DFT results

We ran HISS on an O vacancy near the interface of amorphous HfO₂ on monolayer WSe₂ (a-HfO₂ side, 5.0 Å from interface 2, site with 3 Hf nearest neighbors) (remark: one site in one model; one charge is only metastable; the defect moves or rebonds away from this site; a lower structure may be missing; the same calculation in HSE06 missed its lab check) and found that its transition level above valence band of monolayer WSe2 (+2/+1) is 2.18 eV and its transition level above valence band of monolayer WSe2 (+2/0) is 2.01 eV.